First-principles data

1. monoclinic HfO2, complex of a S dopant on an O site and an O-site vacancy, O sites: CN = 3 to Hf, d_avg = 2.08 Å, and CN = 3 to Hf, d_avg = 2.08 Å, M = 1 μB (q = +3), 0 μB (q = +2), metastable at q = +2: HISS (remark: it has rearranged away from the named sites; one charge is never the lowest (negative U); such values missed their lab check) emission width at 0 K (electron capture at charge +3) 0.60 eV
2. a-InGaZnO (In:Ga:Zn = 1:1:4), Zn atom (bonded to 5 O; 3.68 Å from the defect) at an O vacancy holding two H (charge +2; as one H on metal and a hydroxyl; the missing O was bonded to 1 In, 1 Ga and 2 Zn; nearest metals Ga at 1.9 Å, Zn at 2.0 Å, In at 2.6 Å, Ga at 3.3 Å and Zn at 3.5 Å): r2SCAN meta-GGA (remark: such values missed their lab check; a learned potential made the glass; the structure isn't a minimum in HSE06) quadrupole coupling C_Q of ⁶⁷Zn 14.5 MHz, field-gradient asymmetry η 0.88